Crystal	Theory	Remark	Result
single adatom of Sn at a step of type A (square microfacet) on Os(0001)	DFT-PBEsol	the same calculation in r2SCAN+rVV10 missed its lab check on barriers	hopping barrier on the upper terrace 0.116 eV; hopping barrier along the step's foot 0.605 eV; barrier for descending the step by a hop, from its upper edge 0.082 eV; Ehrlich-Schwoebel barrier by a hop (descent saddle less terrace saddle) 0.104 eV
single adatom of Mn at a step of type A (square microfacet) on Re(0001)	r2SCAN+rVV10	this method missed its lab check on barriers; functionals disagree on its spin	hopping barrier on the upper terrace 0.049 eV; hopping barrier along the step's foot 0.419 eV; barrier for descending the step by a hop, from its upper edge 0.394 eV; Ehrlich-Schwoebel barrier by a hop (descent saddle less terrace saddle) 0.433 eV; barrier for descending the step by exchange, from its upper edge 0.847 eV; Ehrlich-Schwoebel barrier by exchange (descent saddle less terrace saddle) 0.886 eV
a single Ag adatom at an A step (with a square microfacet) of Cu(111)	RPBE	the same calculation in r2SCAN+rVV10 missed its lab check on barriers	hopping barrier on the upper terrace 0.041 eV; hopping barrier along the step's foot 0.168 eV; barrier for descending the step by a hop, from its upper edge 0.394 eV; Ehrlich-Schwoebel barrier by a hop (descent saddle less terrace saddle) 0.339 eV; barrier for descending the step by exchange, from its upper edge 0.513 eV; Ehrlich-Schwoebel barrier by exchange (descent saddle less terrace saddle) 0.459 eV
a single Ta adatom at a B step (with a triangular microfacet) of Co(0001)	RPBE	the same calculation in r2SCAN+rVV10 missed its lab check on barriers	hopping barrier on the upper terrace 0.248 eV; hopping barrier along the step's foot 0.325 eV; barrier for descending the step by a hop, from its upper edge 1.166 eV; Ehrlich-Schwoebel barrier by a hop (descent saddle less terrace saddle) 1.078 eV; barrier for descending the step by exchange, from its upper edge 0.227 eV; Ehrlich-Schwoebel barrier by exchange (descent saddle less terrace saddle) 0.139 eV
a single Fe adatom at a close-packed step of Ir(100)	RPBE	the same calculation in r2SCAN+rVV10 missed its lab check on barriers	hopping barrier on the upper terrace 0.913 eV; hopping barrier along the step's foot 0.735 eV; barrier for descending the step by a hop, from its upper edge 1.141 eV; Ehrlich-Schwoebel barrier by a hop (descent saddle less terrace saddle) 0.299 eV; barrier for descending the step by exchange, from its upper edge 1.478 eV; Ehrlich-Schwoebel barrier by exchange (descent saddle less terrace saddle) 0.636 eV
lone Cr adatom at a step of Al(100) whose edge runs along a close-packed row	r2SCAN+rVV10	this method missed its lab check on barriers	hopping barrier on the upper terrace 0.644 eV; hopping barrier along the step's foot 0.344 eV; barrier for descending the step by a hop, from its upper edge 0.935 eV; Ehrlich-Schwoebel barrier by a hop (descent saddle less terrace saddle) 0.262 eV; barrier for descending the step by exchange, from its upper edge 0.468 eV; Ehrlich-Schwoebel barrier by exchange (descent saddle less terrace saddle) -0.206 eV
lone Mg adatom at a step of Pt(100) whose edge runs along a close-packed row	r2SCAN+rVV10	this method missed its lab check on barriers; the program warned about an electronic state	hopping barrier on the upper terrace 0.786 eV; hopping barrier along the step's foot 0.467 eV; barrier for descending the step by a hop, from its upper edge 0.933 eV; Ehrlich-Schwoebel barrier by a hop (descent saddle less terrace saddle) 0.293 eV; barrier for descending the step by exchange, from its upper edge 1.113 eV; Ehrlich-Schwoebel barrier by exchange (descent saddle less terrace saddle) 0.473 eV
lone Zr adatom at a step of Rh(100) whose edge runs along a close-packed row	RPBE	the same calculation in r2SCAN+rVV10 missed its lab check on barriers	hopping barrier on the upper terrace 0.750 eV; hopping barrier along the step's foot 0.537 eV; barrier for descending the step by a hop, from its upper edge 1.375 eV; Ehrlich-Schwoebel barrier by a hop (descent saddle less terrace saddle) 0.842 eV; barrier for descending the step by exchange, from its upper edge 0.782 eV; Ehrlich-Schwoebel barrier by exchange (descent saddle less terrace saddle) 0.249 eV
single manganese adatom at the B-type step edge, with its triangular microfacet, on hafnium (0001)	DFT-PBEsol	the same calculation in r2SCAN+rVV10 missed its lab check on barriers; functionals disagree on its spin	hopping barrier on the upper terrace 0.062 eV; hopping barrier along the step's foot 0.047 eV; barrier for descending the step by a hop, from its upper edge 1.012 eV; Ehrlich-Schwoebel barrier by a hop (descent saddle less terrace saddle) 0.991 eV; barrier for descending the step by exchange, from its upper edge 0.316 eV; Ehrlich-Schwoebel barrier by exchange (descent saddle less terrace saddle) 0.294 eV
lone Mg adatom at a step of Ag(100) whose edge runs along a close-packed row	DFT-PBEsol	the same calculation in r2SCAN+rVV10 missed its lab check on barriers	hopping barrier on the upper terrace 0.393 eV; hopping barrier along the step's foot 0.276 eV; barrier for descending the step by a hop, from its upper edge 0.585 eV; Ehrlich-Schwoebel barrier by a hop (descent saddle less terrace saddle) 0.302 eV; barrier for descending the step by exchange, from its upper edge 0.431 eV; Ehrlich-Schwoebel barrier by exchange (descent saddle less terrace saddle) 0.148 eV
single platinum adatom at the B-type step edge, with its triangular microfacet, on palladium (111)	r2SCAN+rVV10	this method missed its lab check on barriers; the adatom is metastable, as it's lower once it enters or rearranges the surface; the slab's magnetism may be an artefact	hopping barrier on the upper terrace 0.170 eV; hopping barrier along the step's foot 0.654 eV; barrier for descending the step by a hop, from its upper edge 0.733 eV; Ehrlich-Schwoebel barrier by a hop (descent saddle less terrace saddle) 0.582 eV; barrier for descending the step by exchange, from its upper edge 0.154 eV; Ehrlich-Schwoebel barrier by exchange (descent saddle less terrace saddle) 0.003 eV
single adatom of Au at a step of type A (square microfacet) on Mg(0001)	RPBE	the same calculation in r2SCAN+rVV10 missed its lab check on barriers; the adatom is metastable, as it's lower once it enters or rearranges the surface	hopping barrier on the upper terrace 0.055 eV; hopping barrier along the step's foot 0.450 eV; barrier for descending the step by a hop, from its upper edge 0.180 eV; Ehrlich-Schwoebel barrier by a hop (descent saddle less terrace saddle) 0.020 eV; barrier for descending the step by exchange, from its upper edge 0.037 eV; Ehrlich-Schwoebel barrier by exchange (descent saddle less terrace saddle) -0.122 eV
single gold adatom at the B-type step edge, with its triangular microfacet, on titanium (0001)	RPBE	the same calculation in r2SCAN+rVV10 missed its lab check on barriers	hopping barrier on the upper terrace 0.096 eV; hopping barrier along the step's foot 0.216 eV; barrier for descending the step by a hop, from its upper edge 0.550 eV; Ehrlich-Schwoebel barrier by a hop (descent saddle less terrace saddle) 0.419 eV; barrier for descending the step by exchange, from its upper edge 0.443 eV; Ehrlich-Schwoebel barrier by exchange (descent saddle less terrace saddle) 0.312 eV
lone Sn adatom at a step of Au(100) whose edge runs along a close-packed row	DFT-PBEsol	the same calculation in r2SCAN+rVV10 missed its lab check on barriers	hopping barrier on the upper terrace 0.763 eV; hopping barrier along the step's foot 0.409 eV; barrier for descending the step by a hop, from its upper edge 0.947 eV; Ehrlich-Schwoebel barrier by a hop (descent saddle less terrace saddle) 0.180 eV; barrier for descending the step by exchange, from its upper edge 0.661 eV; Ehrlich-Schwoebel barrier by exchange (descent saddle less terrace saddle) -0.106 eV